First-principles data

## Cs4Cd2Se3S (Cm)
DFT-HSE06 results
average distance from S to its 2 nearest neighbors: 2.582 Å
average distance from Se to its 2 nearest neighbors: 2.700 Å